First-principles data

amorphous La74Zr26 oxide by r2SCAN with HSE06's shift (remark: a learned potential made the glass) => calculated Tauc band gap 5.07 eV, index of refraction at 633 nm 2.096
amorphous P5S45Te50 by r2SCAN with HSE06's shift (remark: a learned potential made the glass; this method failed a lab check: Tauc gap, between like materials) => calculated Tauc band gap 0.792 eV
amorphous Zr0.83Nb0.17O2.085 by r2SCAN with HSE06's shift (remark: a learned potential made the glass) => calculated Tauc band gap 4.38 eV, index of refraction at 633 nm 2.210
amorphous Si0.91Al0.09OxNy (N/(N+O) = 0.28) by r2SCAN with HSE06's shift (remark: a learned potential made the glass) => calculated Tauc band gap 5.87 eV, index of refraction at 633 nm 1.652
amorphous Si0.61Mg0.39OxNy (N/(N+O) = 0.5) by r2SCAN with HSE06's shift (remark: a learned potential made the glass) => calculated Tauc band gap 4.81 eV, index of refraction at 633 nm 1.821
amorphous Zr0.7La0.3OxNy (N/(N+O) = 0.2) by r2SCAN with HSE06's shift (remark: a learned potential made the glass) => calculated Tauc band gap 3.68 eV, index of refraction at 633 nm 2.300
amorphous P11S7Se58Te24 by r2SCAN with HSE06's shift (remark: a learned potential made the glass; this method failed a lab check: Tauc gap, between like materials) => calculated Tauc band gap 1.16 eV
amorphous Zr50Nb33Bi17 oxide by r2SCAN with HSE06's shift (remark: a learned potential made the glass) => calculated Tauc band gap 4.04 eV, index of refraction at 633 nm 2.250
amorphous Ta2O5 by r2SCAN with HSE06's shift (remark: a learned potential made the glass) => calculated Tauc band gap 4.64 eV, index of refraction at 633 nm 2.158
amorphous La0.64Zr0.36O1.68 by r2SCAN with HSE06's shift (remark: a learned potential made the glass) => calculated Tauc band gap 5.11 eV, index of refraction at 633 nm 2.103
amorphous Zr0.5Hf0.3La0.2O1.9 by r2SCAN with HSE06's shift (remark: a learned potential made the glass) => calculated Tauc band gap 5.19 eV, index of refraction at 633 nm 2.137
amorphous Si0.78B0.22OxNy (N/(N+O) = 0.16) by r2SCAN with HSE06's shift (remark: a learned potential made the glass) => calculated Tauc band gap 5.73 eV, index of refraction at 633 nm 1.555